First-principles data

| formula | system | theory | remark | quadrupole coupling C_Q of ¹⁷O [MHz] |
|---|---|---|---|---|
| amorphous InGaZnO4 quenched at 270 K/ps | O atom (bonded to 1 In, 1 Ga and 1 Zn at 1.89 to 2.05 Å), non-defective cell, melt-quench realization 4 | r²SCAN with semicore states | such values missed their lab check; a learned potential made the glass | -4.16 |